{"formula": "Si4CSn3", "sg": "Pmm2, orthorhombic", "case": "biaxially strained by +2% in the (001) plane", "xc": "GFN1-xTB (tight binding)", "average volume per atom [Å^3/atom]": 21.7}
{"formula": "MnSn2TaO8", "sg": "Immm", "xc": "HSE06 hybrid DFT", "maximum site-projected spin moment [μ_B]": 3.524}
{"formula": "indium aluminum gallium selenide (In2AlGaSe6)", "sg": "R3m, rhombohedral", "case": "uniaxial [11-20] strain of -1.5%", "xc": "r2SCAN+D3(BJ)", "length of lattice vector a [Å]": 3.916, "unit-cell edge length c [Å]": 57.53, "volumetric mass density [g/cm3]": 5.269, "average nearest-neighbor distance ⟨d_NN⟩ [Å]": 2.482, "shortest bond length from Ga to its first coordination sphere [Å]": 2.340, "longest Ga bond length in the first coordination shell [Å]": 2.491}
{"formula": "vanadium gallium oxide (VGaO3)", "sg": "P6_3/mmc, hexagonal", "xc": "HSE06 hybrid DFT", "net magnetic moment μ [μB/atom]": 0.40}
{"formula": "Ca2AgSbS4", "sg": "Imma, orthorhombic", "case": "ordered Imma structure with 62% unlike-atom pairs", "xc": "LDA (VWN)", "density of states N(E) averaged over approximately E_F ± 0.4 eV [states/eV per atom]": 0.317}
{"formula": "Ce-Ni-Al compound CeNiAl", "sg": "P-62m, hexagonal", "xc": "DFT (PBEsol)", "E_f [eV per atom]": -0.53}
{"formula": "Ni-Pd-Sn compound NiPd2Sn4", "sg": "Cm, monoclinic", "xc": "r2SCAN+rVV10", "density of states N(E) averaged over approximately E_F ± 0.2 eV [states/eV per atom]": 0.358}
{"formula": "BaNiSe2O8", "sg": "R-3", "xc": "BLYP", "maximum site-projected spin moment [μ_B]": 1.597}
{"formula": "silver titanium chloride (Ag2TiCl6)", "sg": "R-3, rhombohedral", "xc": "GW (G0W0@r2SCAN)", "calculated energy band gap [eV]": 3.06}
{"formula": "hafnium carbide (Hf2C)", "sg": "P-3m1, trigonal", "xc": "r2SCAN+D3(BJ)-ATM", "E_f [eV per atom]": -0.77}
{"formula": "Hf3TiBi2As2", "sg": "P-3m1", "case": "P-3m1 order with 50% unlike pairs", "xc": "WC", "calculated energy band gap [eV]": 0.00}
{"formula": "Ce3Ni2B2N3", "sg": "I4/mmm, tetragonal", "xc": "DFT (PBEsol)", "density of states N(E) averaged over approximately E_F ± 0.2 eV [states/eV per atom]": 1.065}
{"formula": "V2CoIrSi2", "sg": "P-4m2", "case": "-2% uniaxial strain along [110]", "xc": "HSE06 hybrid DFT", "average volume per atom [Å^3/atom]": 14.0}
{"formula": "1T-NbTe2", "xc": "PBEsol+D3(BJ)-ATM", "density of states N(E) averaged over approximately E_F ± 0.2 eV [states/eV per atom]": 0.614, "mean magnitude of the group velocity on the Fermi surface [10⁵ m/s]": 4.905}
{"formula": "wurtzite CdO", "case": "uniaxial [11-20] strain of -2%", "xc": "DFT (PBEsol)", "ΔE vs. the undeformed cell [meV atom⁻¹]": 0.949, "axial stress under uniaxial loading (tensile positive) [GPa]": -0.934}
{"formula": "La-Cu compound La3Cu", "sg": "Imm2, orthorhombic", "xc": "r2SCAN meta-GGA", "average volume per atom [Å^3/atom]": 30.3}
{"formula": "calcium nickel nitride (Ca3NiN3)", "sg": "Cmcm, orthorhombic", "xc": "MS1", "density of states N(E) averaged over approximately E_F ± 0.4 eV [states/eV per atom]": 0.295, "spin polarization near the Fermi level [%]": -54.62, "maximum site-projected spin moment [μ_B]": 0.391}
{"formula": "vanadium tin selenide (VSn3Se8)", "sg": "P-3m1, trigonal", "xc": "r2SCAN meta-GGA", "density of states N(E) averaged over approximately E_F ± 0.4 eV [states/eV per atom]": 0.518, "spin polarization near the Fermi level [%]": 40.45, "maximum site-projected spin moment [μ_B]": 1.471}
{"formula": "K3Tl2AuO2Te", "sg": "P-4m2", "xc": "SevenNet-0 (machine-learned potential)", "average volume per atom [Å^3/atom]": 29.7}
{"formula": "barium ruthenium cobalt oxide (Ba2RuCoO6)", "sg": "Fm-3m, cubic", "xc": "PBEsol+SOC", "density of states N(E) averaged over approximately E_F ± 0.2 eV [states/eV per atom]": 0.874, "maximum site-projected spin moment [μ_B]": 2.690, "largest magnitude of the atomic orbital moment μ_L [μ_B]": 0.133}
{"formula": "Co-In compound Co2In", "sg": "P6_3/mmc, hexagonal", "xc": "PET-OMat-S (machine-learned potential)", "average volume per atom [Å^3/atom]": 14.1}
{"formula": "Zn2Ge2PAs3", "sg": "P1, triclinic", "case": "P1 atomic arrangement", "xc": "DFT (PBEsol)", "average volume per atom [Å^3/atom]": 21.8}
{"formula": "niobium vanadium oxide (NbVO5)", "sg": "P4/nmm, tetragonal", "xc": "r2SCAN meta-GGA", "length of lattice vector a [Å]": 6.772, "unit-cell edge length c [Å]": 4.088, "volumetric mass density [g/cm3]": 3.965, "average nearest-neighbor distance ⟨d_NN⟩ [Å]": 1.727}
{"formula": "Ta8V3CrIr4", "sg": "Pm-3m", "xc": "OFR2", "remark": "doubtful: it includes the strain energy of another functional's geometry", "E_f [eV per atom]": -0.36}
{"formula": "Sn8Si7C", "sg": "R3m, rhombohedral", "xc": "MACE-MPA-0 (machine-learned potential)", "bulk elastic modulus [GPa]": 67}
{"formula": "UFe2P2", "sg": "P4/nmm", "case": "+0.5% biaxial strain in the (001) plane", "xc": "DFT (PBEsol)", "length of lattice vector a [Å]": 3.881, "unit-cell edge length c [Å]": 8.776, "volumetric mass density [g/cm3]": 10.34, "average nearest-neighbor distance ⟨d_NN⟩ [Å]": 2.349, "shortest bond length from U to its first coordination sphere [Å]": 2.914, "longest U bond length in the first coordination shell [Å]": 3.387}
{"formula": "C10H6As4Se4", "sg": "Fmmm, orthorhombic", "xc": "HISS", "calculated direct band gap [eV]": 0.842}
{"formula": "TiGeSi2O8", "sg": "P3, trigonal", "xc": "r2SCAN meta-GGA", "average electron effective mass [m_0]": 3.59}
{"formula": "InSiTe3", "sg": "C2/m, monoclinic", "xc": "DFT-LDA", "remark": "doubtful: it includes the strain energy of another functional's geometry", "E_f [eV per atom]": -0.17}
{"formula": "Cs-Rb-Ca-Bi compound CsRbCa2Bi2", "sg": "P4mm, tetragonal", "xc": "QSGW", "calculated direct band gap [eV]": 2.207}
{"formula": "RbKNaSb", "sg": "P63mc", "xc": "r2SCAN meta-GGA", "average volume per atom [Å^3/atom]": 39.6}
{"formula": "titanium zirconium tin sulfide (Ti2ZrSnS8)", "sg": "P2/m, monoclinic", "xc": "HSE06 hybrid DFT", "calculated direct band gap [eV]": 1.200}